At the MS2 level, Ga2AlAs3 in P3m1 shows a calculated widest gap near the Fermi level of 1.253 eV and a calculated gap between filled and empty levels of 1.253 eV.

At the DFT (PBEsol) level, the Cu_i (q = 0) defect in La3SO3 in R-3 (simulation box of 28 atoms) (remark: doubtful: the moment doesn't fit the electron count, so bands are partly filled on this k-mesh) shows a calculated widest gap near the Fermi level of 2.106 eV and a calculated gap between filled and empty levels of 0.000 eV.